First-principles data

r2SCAN gives HfZr2 in #189 an elastic constant (C11) of 166 GPa, an elastic constant (C12) of 67.5 GPa, an elastic constant (C13) of 64.1 GPa, an elastic constant (C33) of 181 GPa and an elastic constant (C44) of 42.4 GPa.

r2SCAN gives BiInO4 in Cmmm an elastic constant (C11) of 364 GPa, an elastic constant (C12) of 13.3 GPa, an elastic constant (C13) of 119 GPa, an elastic constant (C22) of 258 GPa, an elastic constant (C23) of 123 GPa and an elastic constant (C33) of 321 GPa.

r²SCAN+U+rVV10 predicts that MgV8O20 in Pm has an elastic constant (C44) of 33.5 GPa, an elastic constant (C55) of 23.8 GPa, an elastic constant (C66) of 48.1 GPa, an elastic constant (C15) of 3.1 GPa, an elastic constant (C25) of 5.8 GPa and an elastic constant (C35) of 6.9 GPa.

r2SCAN gives Ca2TiPt4Ga3 in P-4m2 an elastic constant (C11) of 142 GPa, an elastic constant (C12) of 105 GPa, an elastic constant (C13) of 102 GPa, an elastic constant (C33) of 195 GPa, an elastic constant (C44) of 44.8 GPa and an elastic constant (C66) of 58.8 GPa.